First-principles data

| Compound | Symmetry | Method | Remark | B/G ratio | Longitudinal sound velocity [km/s] | Shear sound velocity [km/s] | Debye-averaged speed of sound [km/s] | Debye characteristic temperature [K] | κL,min [W/mK] |
|---|---|---|---|---|---|---|---|---|---|
| rhombohedral Cu2MgS8Sn3 | No. 166 | r²SCAN | - | 1.94 | 5.22 | 2.89 | 3.22 | 351 | 0.82 |
| orthorhombic SbV | No. 62 | r²SCAN | - | 1.44 | 4.73 | 2.84 | 3.14 | 341 | 0.77 |
| monoclinic Cu6MnZn2 | No. 12 | r²SCAN | metallic, and in good metals electrons carry most of the heat | 2.73 | 4.91 | 2.43 | 2.73 | 353 | 1.0 |
| rhombohedral Al2Ca3Pt7 | No. 166 | r²SCAN | metallic, and in good metals electrons carry most of the heat | 2.28 | 4.38 | 2.30 | 2.57 | 291 | 0.72 |
| cubic Ag3NbS4 | No. 215 | r2SCAN+rVV10 | - | 2.35 | 3.16 | 1.64 | 1.84 | 183 | 0.40 |
| rhombohedral Fe8TiY3 | No. 160 | r²SCAN | metallic, and in good metals electrons carry most of the heat | 1.97 | 5.30 | 2.92 | 3.25 | 386 | 0.98 |
| monoclinic AuBa6Pd2 | No. 12 | r2SCAN+rVV10 | metallic, and in good metals electrons carry most of the heat | 2.18 | 2.06 | 1.10 | 1.23 | 102 | 0.19 |
| SrN2 | C2/c | r²SCAN | metallic, and in good metals electrons carry most of the heat | 1.76 | 5.32 | 3.02 | 3.36 | 402 | 1.0 |
| rhombohedral Ga2Sr2Zn15 | No. 166 | r²SCAN | metallic, and in good metals electrons carry most of the heat | 1.38 | 4.60 | 2.79 | 3.09 | 360 | 0.87 |
| orthorhombic Bi2OSr3 | No. 63 | r2SCAN+rVV10 | metallic, and in good metals electrons carry most of the heat | 1.70 | 3.31 | 1.90 | 2.11 | 201 | 0.41 |
| cubic La2Mn2O7 | No. 227 | r2SCAN+U | - | 1.92 | 7.01 | 3.89 | 4.33 | 558 | 1.5 |
| cubic AgCa6IrSr2 | No. 225 | r²SCAN | metallic, and in good metals electrons carry most of the heat | 1.93 | 3.60 | 1.99 | 2.22 | 195 | 0.37 |